DFT results

With RPBE//r2SCAN+rVV10, we obtain for H2 adsorbed on a full inhibitor layer of 1,3-dimethylimidazol-2-ylidene (bound by IMe → C5H7N2* + ½ H2; 3.4 per nm²) on Cu (111), bare (A = 1.48 nm² per cell) (remark: r2SCAN+rVV10 missed its lab check on layers' densities and losses) an adsorption energy of the intact molecule, negative when bound of 0.02 eV.

Calculations on SiH3(NSi2H6) adsorbed on a full inhibitor layer of butanethiol (bound by BuSH → C4H9S* + ½ H2; 6.1 per nm²), less one molecule per cell, on W (110), bare (A = 1.48 nm² per cell) with r2SCAN+rVV10 (remark: the reference layer relaxed to a lower form) yield a closest approach of the molecule's Si to any inhibitor H atom of 2.80 Å, a z(Si, precursor) − z(top heavy atom, undisturbed layer) of 2.3 Å and a Bader net charge of the adsorbate of 0.01 e.

With transition-state theory on optB88-vdW//r2SCAN+rVV10, we obtain for the reaction N-H* + Ru(EtCp)(NC4H4) → N-Ru(NC4H4)* + EtCpH (Ru(EtCp)(NC4H4) = (ethylcyclopentadienyl)(pyrrolyl)ruthenium) on amorphous Si3N4 with 4.3 NH2 and 4.3 NH per nm² (1.16 nm² cell, gas at 10 Pa) (remark: r2SCAN+rVV10 missed its lab check on sticking probabilities; a structure isn't fully relaxed; its edge-sharing tetrahedra may be unusually reactive; one patch of a glass that a learned potential made; the product can fall back, so it assumes a further step that takes 1 s; the slab has a lower form) a log10(r_net / s⁻¹) per site at 350 °C, competing reactions neglected of -16.7 and a log10(r_net / s⁻¹) per site at 450 °C, competing reactions neglected of -13.9.

Calculations on the reaction [C2H5O]* + Hf(MeCp)2Me(OMe) → Me* + [C2H5O]Hf(MeCp)2(OMe) (Hf(MeCp)2Me(OMe) = methoxo(methyl)bis(methylcyclopentadienyl)hafnium) at a full inhibitor layer of ethanol (bound by EtOH + OH* → C2H5O* + H2O; 5.9 per nm²), less one molecule per cell, on amorphous HfO2 with 6.7 OH/nm² (A = 1.19 nm² per cell) with optB88-vdW//r2SCAN+rVV10 (remark: not checked against measurements; from a constrained structure, not a true saddle; one patch of a glass that a learned potential made) yield a saddle-point energy relative to the isolated reactants of 1.68 eV and an activation barrier from the adsorbed state of 2.92 eV.